First-principles data

We ran DFT (r2SCAN) on chalcopyrite MgSiP2 and found that its rms displacement along one axis at 298 K (Mg) is 0.106 Å, its rms displacement along one axis at 298 K (Si) is 0.082 Å and its rms displacement along one axis at 298 K (P) is 0.088 Å. We ran r²SCAN+rVV10 on Ca3Se2S in P-3m1, #164 and found that its rms displacement along one axis at 298 K (Ca) is 0.092 Å, its rms displacement along one axis at 298 K (Se) is 0.087 Å and its rms displacement along one axis at 298 K (S) is 0.089 Å.